| Compound | Space group | System | Theory | Result |
|---|---|---|---|---|
| wurtzite cadmium(II) sulfide | - | interstitial chlorine | HSE06 | Cl–S nearest-neighbour bond length for charge +1 2.06 Å; Cl–Cd nearest-neighbour bond length for charge -1 2.64 Å |
| molybdenite (molybdenum(IV) sulfide) | P63/mmc | interstitial chlorine | r2SCAN+rVV10 | Cl–S nearest-neighbour bond length for charge +1 1.91 Å; Cl–S nearest-neighbour bond length for charge -1 2.61 Å |